DFT results

Compound  Symmetry  Functional  Minimum optical phonon frequency ω_min at the Γ point (imaginary modes negative) [1/cm]
Ti2Pt2GeC  R3m  DFT-PBEsol  60.40